Au2SbF8 (C2/m)
functional: r²SCAN+rVV10
Re(ε) at 633 nm: 2.0
imaginary permittivity ε″ at 633 nm: 0.37

Al₈Au₄LaSi (P4mm, No. 99)
functional: r²SCAN
Re(ε) at 633 nm: 0.63
imaginary permittivity ε″ at 633 nm: 12

Ga₃Au₂PdMg₃ (P6̄2m, No. 189)
functional: r²SCAN
Re(ε) at 633 nm: -14
imaginary permittivity ε″ at 633 nm: 16

Au₄AgCa₂Ge₃ (P4̄m2, No. 115)
functional: r²SCAN
Re(ε) at 633 nm: -3.6
imaginary permittivity ε″ at 633 nm: 16

Zn₂IrHf₃ (P3̄m1, No. 164)
functional: r²SCAN
Re(ε) at 633 nm: -0.70
imaginary permittivity ε″ at 633 nm: 22

Bi₄Sc₂Ba₃ (C2/m, No. 12)
functional: r²SCAN+rVV10
Re(ε) at 633 nm: 11
imaginary permittivity ε″ at 633 nm: 8.8

Ga₃Zn₄La₂Si (P4̄m2, No. 115)
functional: r²SCAN
Re(ε) at 633 nm: 1.7
imaginary permittivity ε″ at 633 nm: 29

ZnMg₃La₄ (P4/mmm, No. 123)
functional: r²SCAN
Re(ε) at 633 nm: -6.7
imaginary permittivity ε″ at 633 nm: 19

In₃Pt₂PdLa₃ (P6̄2m, No. 189)
functional: r²SCAN
Re(ε) at 633 nm: -4.4
imaginary permittivity ε″ at 633 nm: 19

Sc3ZrAl8 (P3m1)
functional: r²SCAN
Re(ε) at 633 nm: 1.5
imaginary permittivity ε″ at 633 nm: 29

GaHgCs₂I₃ (Immm, No. 71)
functional: r²SCAN+rVV10
Re(ε) at 633 nm: 3.3
imaginary permittivity ε″ at 633 nm: 1.2

CdPaI2F6 (Cmmm)
functional: r²SCAN+rVV10
Re(ε) at 633 nm: 0.56
imaginary permittivity ε″ at 633 nm: 0.25